orthorhombic NH4CsF2 (Pnma), F_{N} defect, Δμ from equilibrium with the host's decomposition products by r²SCAN with HSE06 band edges (remark: further charges may be stable) → formation energy with Fermi level in mid gap 0.48 eV
Hf3ZrO8 (P1), Fe on Hf's site, site 1a at 0.53 0.5 0.94, in the growth that favours it most by r²SCAN with HSE06 band edges → formation energy with Fermi level in mid gap 0.36 eV
distorted antiperovskite Ca3AsN, O_{N} defect, optimal growth conditions for forming the defect by r²SCAN with HSE06 band edges (remark: further charges may be stable) → formation energy with Fermi level in mid gap -0.30 eV
triclinic BiZn2VO6 (P-1), Bi_{Zn} defect, 2i, frac. coords. 0.28 0.91 0.59, growth conditions minimizing the defect's E_form by r²SCAN with HSE06 band edges (remark: further charges may be stable) → formation energy with Fermi level in mid gap 0.16 eV
monoclinic Pb3GeO5 (P21), As_{Ge} defect, optimal growth conditions for forming the defect by r²SCAN with HSE06 band edges → formation energy with Fermi level in mid gap -0.17 eV
HfTiO4 (I41/a), Dy on Hf's site, in the growth that favours it most by r²SCAN with HSE06 band edges → formation energy with Fermi level in mid gap -0.14 eV
trigonal Ca2MgO3 (P-3m1), Cl_{O} defect, defect at 2d (1/3, 2/3, 0.85), optimal synthesis conditions for its formation by r²SCAN with HSE06 band edges (remark: further charges may be stable) → formation energy with Fermi level in mid gap 0.63 eV
tetragonal Mg6CdZnO8 (P4/mmm), Li_{Cd} defect, optimal growth conditions for forming the defect by r²SCAN with HSE06 band edges (remark: Its formation energy is below zero at every Fermi level, so either the crystal takes up this defect in bulk, or a competing phase that would limit it isn't listed) → formation energy with Fermi level in mid gap -1.90 eV